First-principles data

U₄Te₃O₄ [I4/mmm], uniaxially strained by +4.5% along [001], zero transverse strain / DFT (r2SCAN) (remark: doubtful) / calculated band gap: 0.00 eV
intermetallic Ir₂RhCo₄Ni [P4/mmm] / DFT (PBEsol) / bulk modulus: 243 GPa
Ba2BiPO6 [Fm-3m] / hybrid DFT (HSE06) / energy of formation: -2.20 eV per atom
Ge₂SnC₂ [Imm2] / rev-vdW-DF2 / volume: 16.7 Å³ per atom